Computed values

[transition-state theory with Eckart tunneling on PBE0-D3(BJ)//ωB97X-D3(BJ)] protolytic ligand substitution of WCl6(g) with HN(CH3)2(g) that produces W(N(CH3)2)Cl5(g) and releases HCl(g) (remark: the same calculation in ωB97M-V missed its lab check on rates): log10 of the rate constant in cm³ molecule⁻¹ s⁻¹ (100 °C, high-pressure limit) = -24.5, log10 of the rate constant in cm³ molecule⁻¹ s⁻¹ (200 °C, high-pressure limit) = -22.4, log10 of the rate constant in cm³ molecule⁻¹ s⁻¹ (300 °C, high-pressure limit) = -21.0, log10 of the rate constant in cm³ molecule⁻¹ s⁻¹ (400 °C, high-pressure limit) = -20.0
[LC-ωPBE-D3(BJ)/SMD//B3LYP-D4] F⁻-induced rupture of the Si–Si bond in the model silicon cluster Si(SiH3)F2-SiH3 in water with NH4⁺ present, 1 M pre-complexed etchant, +3 explicit H2O, associative route (remark: this method missed its lab check): Gibbs energy of the reactant complex relative to the separated reactants (25 °C) = 26.3 kJ/mol, Gibbs energy of the first intermediate relative to the separated reactants (adduct, 25 °C) = -7.9 kJ/mol, Gibbs energy of the second transition state relative to the separated reactants (Si-O forms and Si-Si breaks, 25 °C) = 74.5 kJ/mol, Gibbs energy of the second intermediate relative to the separated reactants (with the bond broken and a new group on the center, 25 °C) = 62.9 kJ/mol, Gibbs energy of the product complex relative to the separated reactants (25 °C) = -118.1 kJ/mol
[r2SCAN-D4//ωB97X-D3(BJ)] gaseous CuH2, name: copper dihydride (remark: not checked against measurements): vertical ionization energy = 9.83 eV, anion vertical detachment energy = 2.73 eV
[r2SCAN on HSE06 geometries] 4H-SiC (P63mc), Cr on Si's site, 4H polytype, charge +1, spin 1/2, on the hexagonal site of Si, about C1 symmetry, nucleus: C with 1 Cr at 1.89 Å and 3 Si at 1.90 to 1.92 Å, 1.89 Å from the atom with the most spin, mean of 3 alike (remark: in a test radical the isotropic part was over 25% off the all-electron value): isotropic ¹³C hyperfine coupling a = -23.6 MHz, axial ¹³C hyperfine coupling b (A∥ = a + 2b) = 2.01 MHz
[rev-vdW-DF2] CO on p(2×1)-O/Mo(110), 0.5 ML O in threefold hollows, not dissociated, surface concentration 0.89E14 cm-2 (remark: not checked against measurements): adsorption energy (negative if bound) = -1.27 eV
[r2SCAN] tantalum (Im-3m, no. 229), freestanding 1.17-nm-thick (110)-oriented thin film, thickness: 5 atomic layers, top-side adsorbate: ordered O at 6.5 atoms/nm², temperature: 300 K, transport direction: [1-1-1] (remark: not checked against measurements): ballistic conductance per width (Fermi level shifted by -0.2 eV) = 15.5 G₀/nm, ballistic conductance per width (Fermi level shifted by -0.1 eV) = 15.3 G₀/nm, ballistic conductance per width (Fermi level shifted by +0.1 eV) = 14.3 G₀/nm, ballistic conductance per width (Fermi level shifted by +0.2 eV) = 14.1 G₀/nm
[DD-PBE0 on HSE06 geometries] beta-silicon nitride (P63/m, no. 176), Si-O pair (Si_N–O_i), charge 0, spin 1/2, on the N site with 3 Si at a mean 1.74 Å, about C1 symmetry, nucleus: Si with 1 N at 2.07 Å and 1 Si at 2.27 Å, part of the defect and with the most spin (remark: this charge is never the stable one; the isotropic part lacks core polarization): isotropic ²⁹Si hyperfine coupling a = 21.3 MHz, axial ²⁹Si hyperfine coupling b (A∥ = a + 2b) = -85.5 MHz
[r2SCAN ΔSCF on r2SCAN+rVV10 geometries] hydroxyl-terminated α-Al2O3(0001) at a bridging OH coverage of 15.3 nm⁻², Br atom (in Br3Hf; bonded to Hf; accepting an H bond from O; Br-Hf 2.61 Å) of the adsorbed product of the step O-H* + HfBr4 → O-HfBr3* + HBr, surface concentration Γ = 0.73 nm⁻² (remark: not checked against measurements; the product may have lower forms): core-level Br 3d5/2 binding-energy shift (relative to Br bonded to Hf in gaseous HfBr4) = -3.48 eV, initial-state part of the Br 3d5/2 shift (relative to Br bonded to Hf in gaseous HfBr4) = -2.71 eV, final-state (screening) part of the Br 3d5/2 shift (relative to Br bonded to Hf in gaseous HfBr4) = -0.77 eV
[transition-state theory on r2SCAN-D4//PBE0-D3(BJ)] the gas-phase reaction Ti(MeCp)(OiPr)3 → Ti(MeCp)(OH)(OiPr)2 + propene (remark: not checked against measurements): log10 of the high-pressure rate constant in s⁻¹ (200 °C) = -12.3, log10 of the high-pressure rate constant in s⁻¹ (300 °C) = -7.8, log10 of the high-pressure rate constant in s⁻¹ (400 °C) = -4.7
[rev-vdW-DF2] the reaction Rh(CH2CHCH2)3* → Rh(CH2CHCH2)2(CH2CHCH)* + H* on Rh(111) (remark: this method missed its lab check; it probably has a faster way to split): activation barrier from the adsorbed reactant = 0.60 eV, energy of the transition state relative to the gas-phase reactant = -0.69 eV
[HSE06 ΔSCF on r2SCAN+rVV10 geometries] clean (10-10) surface of AlN, C atom (bonded to 3 H and O) of intact adsorbed MeOH, surface concentration Γ = 1.08 nm⁻² (remark: its lab check passed, but had no case like this; at best metastable, as a reacted form is lower): core-level C 1s binding energy (from the vacuum level of the adsorbate-free surface, calibrated to one measured line) = 292.38 eV
[RPBE//rev-vdW-DF2] Ru(cyclo[CCHCHCHCHCH])(chd) adsorbed on Al-terminated RuAl(100), chd: 1,3-cyclohexadiene (remark: the same calculation in rev-vdW-DF2 missed its lab check): formation energy (against Ru(s), CH4(g) and H2(g)) = 14.43 eV
[scalar-relativistic ωB97M-V] free pair of neutral bromine and zirconium atoms, lowest electronic state found, relative to the separated-atom limit (remark: not checked against measurements): interaction energy (1.3 Å apart) = 54.29 eV, interaction energy (1.4 Å apart) = 35.46 eV, interaction energy (1.5 Å apart) = 22.38 eV, interaction energy (1.6 Å apart) = 13.45 eV, interaction energy (1.8 Å apart) = 3.112 eV, interaction energy (2 Å apart) = -1.604 eV
[r2SCAN] InGaZnO4 in a low-density amorphous state at 5.53 g/cm³, Ga atom (bonded to 5 O; 3.53 Å from the defect) at interstitial H (charge +1; as a hydroxyl; nearest metals Zn at 2.5 Å, Zn at 2.5 Å, In at 2.8 Å, Zn at 3.4 Å and In at 3.5 Å) (remark: such values missed their lab check; a learned potential made the glass): quadrupole coupling C_Q of ⁷¹Ga = -13.6 MHz, field-gradient asymmetry η = 0.73
[transition-state theory on PBE0-D3(BJ)] the gas-phase reaction Ta(NtBu)(NMe2)3 → Ta(NtBu)H(NMe2)2 + MeN=CH2 (remark: not checked against measurements; the saddle lies below the separated products): log10 of the high-pressure rate constant in s⁻¹ (200 °C) = -8.4, log10 of the high-pressure rate constant in s⁻¹ (300 °C) = -4.6, log10 of the high-pressure rate constant in s⁻¹ (400 °C) = -1.9
[r2SCAN-D4//ωB97X-D3(BJ)] gaseous Ru(acac), name: (acetylacetonato)ruthenium (remark: not checked against measurements; a ground state's spin is unsure): vertical ionization energy = 6.45 eV, adiabatic ionization energy = 6.38 eV, vertical electron affinity = 0.54 eV, adiabatic electron affinity = 0.81 eV
[HSE06] polar orthorhombic HfO2 (space group Pca2_1) with 3.12% of the cations replaced by La and 3.12% by Ta, fully relaxed Hf30LaTaO64 supercell, one special quasi-random structure: mean static permittivity (at fixed strain) = 21.8, static permittivity along the long axis a (at fixed strain) = 19.1, static permittivity along b (at fixed strain) = 23.8, static permittivity along the polar axis c (at fixed strain) = 22.5
[optB86b-vdW on r2SCAN geometries] cobalt disilicide (Fm-3m, no. 225), Sn diffusion by exchange with a vacancy, Si-site substitutional–vacancy pair, vacancy also on the Si site (remark: not checked against measurements; a structure wasn't relaxed in its final electronic state; activation energies built on it missed their lab check): migration barrier (in all three dimensions) = 1.34 eV, top of the highest hop in which the guest moves (above the lowest guest-vacancy pair) = 1.34 eV
[RPBE//r2SCAN+rVV10] fluorinated (-111)-oriented slab of monoclinic ZrO2 with 18.0 × 10¹⁴ fluorine atoms per cm², reaction Zr* + 4 F* + 3 Zn(C2H5)2(g) → Zr vacancy + ZrF(C2H5)3(g) + 3 ZnF(C2H5)(g) at a top Zr atom (originally bonded to already come out onto the surface, 6.4 Å from its site, and has 6 F), after surface restructuring, in a cell of 1.33 nm² (remark: r2SCAN+rVV10 missed its lab check on which materials etch; the surface has many rebuilt forms, and lower ones may exist; the surface is metastable, as it has a lower form): overall reaction energy per atom removed = 4.73 eV
[r2SCAN] H_i defect in amorphous In-Ga-Zn oxide, cation ratio In:Ga:Zn = 2:1:3, in charge state -1, with hydrogen bound to three zinc atoms (1.61, 1.86, 2.12 Å) and 2.37 Å from the nearest oxygen (remark: a learned potential made the glass; this method's wavenumbers just missed their lab check): highest harmonic wavenumber of H = 1558 cm-1, Bader charge of H = -0.42 e
[RPBE] Al substituting for Ni at the Σ3 (111)[1-10] symmetric tilt grain boundary in CsCl-type NiAl, one antisite atom per 0.57 nm² (remark: not checked against measurements; a lower, rearranged form isn't counted): Rice-Wang change in the work of separation per antisite atom (negative if embrittling) (antisite atom at its most stable site on either fracture surface) = -1.01 eV
[optB88-vdW//r2SCAN+rVV10] clean Pt(111) surface, reaction [C2H3O2]* + MoCl5 → Cl* + [C2H3O2]MoCl4* at a full inhibitor layer of acetic acid (bound by AcOH → C2H3O2* + ½ H2; 7.2 per nm²), in-plane cell area 1.67 nm² (remark: not checked against measurements; an unconfirmed saddle; the adsorbed precursor is ionized, so this holds only at about one per cell): activation barrier (from the adsorbed state) = 2.67 eV
[HSE06] O_i defect in amorphous In-Ga-Zn oxide, cation ratio In:Ga:Zn = 10:1:1, site where it relaxes to a peroxide ion in the 0 charge state, with one O coordinated to In at 2.09 and 2.24 Å and the other to Zn at 2.06 Å and In at 2.14 Å (remark: a learned potential made the glass; not checked against measurements, and a related check on crystals missed; a single hole may be bound too weakly; one site in one model; a lower form of another sort isn't counted): transition level below conduction band (0/-1) = 0.25 eV, transition level below conduction band (-1/-2) = 1.26 eV, transition level above valence band (0/-1) = 1.91 eV, transition level above valence band (-1/-2) = 0.90 eV
[TASK on r2SCAN geometries] InGaZnO4 (R3m) with H on 2.78% of the O sites (1.4×10²¹ cm⁻³), crystal with Ga and Zn in separate layers, periodic array of neutral dopants, site beside 1 Ga and 3 Zn, at the undoped r2SCAN lattice, site symmetry m, no spin-orbit coupling (remark: not checked against measurements): Fermi level above the conduction band edge = 1.064 eV
[DLPNO-CCSD(T)/CBS//B3LYP-D4 plus ωB97M-V/SMD solvation] aqueous oxidation of the Si-H bond of Si(BH3⁻)(SiH3)(OH)-H (a cluster model of silicon with boron) by H2O2, one-step oxidation pathway at c_etchant = 1 M, model with 3 additional explicit H₂O (remark: this method missed its lab check; B3LYP-D4 and ωB97M-V disagree, so the saddle may be misplaced): Gibbs energy barrier at 25 °C (largest rise from the reactants or any minimum reached first) = 126.5 kJ/mol, log10 of the Eyring rate per bond in s⁻¹ (25 °C, 1 mol/L of etchant) = -9.4
[a collision-limit estimate on CCSD(T)//PBE0-D3(BJ)] the gas-phase reaction Si(GeH3)(NMe2)3 → Si(NMe2)3 + GeH3 (remark: not checked against measurements): log10 of an upper bound on the high-pressure rate constant in s⁻¹ (200 °C) = -15.8, log10 of an upper bound on the high-pressure rate constant in s⁻¹ (300 °C) = -9.7, log10 of an upper bound on the high-pressure rate constant in s⁻¹ (400 °C) = -5.4
[DD-r2SCAN] α-quartz silica, Cu interstitial (Cu_i), spin magnetic moments of 1 and 0 μB in charge states 0 and -1, respectively, metastable in charge state -1 (remark: one charge is never the lowest (negative U)): transition level above valence band (0/-1) = 7.77 eV, transition level below conduction band (0/-1) = 2.81 eV
[HSE06] Al,F-codoped monoclinic ZrO2 (P21/c) with Al on 12.5% of cation sites and F on 6.25% of anion sites, fully relaxed Zr28Al4O60F4 supercell, one special quasi-random structure (remark: not checked against measurements): theoretical band gap (counting any defect levels) = 5.51 eV
[r2SCAN+rVV10] bare W(110), reaction HfCp(NMe2)3 → C11H22HfN3* + H* (by C-H scission; HfCp(NMe2)3 = (cyclopentadienyl)tris(dimethylamido)hafnium) at a full inhibitor layer of trimethoxy(propyl)silane (bound by Si(nPr)(OMe)3 → SiC5H13O2* + CH2O* + ½ H2; 2.0 per nm²), less one molecule per cell,, 1.48 nm² cell (remark: the reference layer relaxed to a lower form): reacting C-H distance at the transition state = 1.61 Å, reacting H-W distance at the transition state = 1.83 Å, reacting C-W distance at the transition state = 2.13 Å
[transition-state theory with Eckart tunneling on ωB97M-V//ωB97X-D3(BJ)] the gas-phase protolysis TiF4 + (CH3)2NNH2 → Ti(CH3N(CH3)NH)F3 + HF (remark: this method missed its lab check on rates): log10 of the rate constant in cm³ molecule⁻¹ s⁻¹ (100 °C, high-pressure limit) = -18.6, log10 of the rate constant in cm³ molecule⁻¹ s⁻¹ (200 °C, high-pressure limit) = -17.8, log10 of the rate constant in cm³ molecule⁻¹ s⁻¹ (300 °C, high-pressure limit) = -17.2, log10 of the rate constant in cm³ molecule⁻¹ s⁻¹ (400 °C, high-pressure limit) = -16.8
[one-shot HSE06 on r2SCAN+rVV10 orbitals and geometries] a free-standing (110) film of 10 cation layers cut from rock salt (Fm-3m) GaN, bare (remark: not checked against measurements): energy of the crystal that it was cut from relative to the bulk wurtzite (P63mc) phase = 971.7 meV per cation
[r2SCAN on r2SCAN+rVV10 geometries] GeO2 with an amorphous structure, reaction Ge-O + H2 → Ge-H + H-O of one molecule with one Ge-O bond, single typical site: bond length 1.76 Å, Ge under attack with 4 O neighbors, departing O with 2 Ge neighbors and a bond angle of 126° (remark: the same calculation in r2SCAN+rVV10 missed its lab check on reaction energies; a learned potential made the glass; reducing the cations instead may be far more favourable): reaction energy (from the free gas and the empty glass, negative if favourable) = 0.55 eV